Simulation summary

crystal & space group & theory & electronic density of states at the Fermi level N(E$_F$) [per eV per atom] \\
\hline
Fe2Rh5Pd & I4/mmm & r2SCAN meta-GGA & 0.73 \\
orthorhombic MgAgAl$_2$ & Cmcm & r2SCAN meta-GGA & 0.28 \\
monoclinic Mo$_3$Ga$_8$ & C2/m & r2SCAN meta-GGA & 0.054 \\
tetragonal Ag$_2$Zn$_9$Al & P4/mmm & r2SCAN meta-GGA & 0.27 \\
trigonal Nb$_3$Fe$_8$Sn & P3m1 & r2SCAN meta-GGA & 0.84 \\
La2Pd4InP3 & P-4m2 & r2SCAN meta-GGA & 0.30 \\
hexagonal La$_2$PdSb$_2$ & P6$_3$mc & r²SCAN+rVV10 & 0.11 \\
V5Au & Cmmm & r2SCAN meta-GGA & 0.78 \\
orthorhombic Mo$_2$Ni$_3$Si & Amm2 & r2SCAN meta-GGA & 0.71 \\
tetragonal Sr$_2$Pt$_4$AgAs$_3$ & P$\bar{4}$m2 & r2SCAN meta-GGA & 0.41 \\
PtNiMn$_{2}$N & P4/mmm, #123 & r2SCAN meta-GGA & 0.29 \\
InGa3 & Cmcm & r2SCAN meta-GGA & 0.34 \\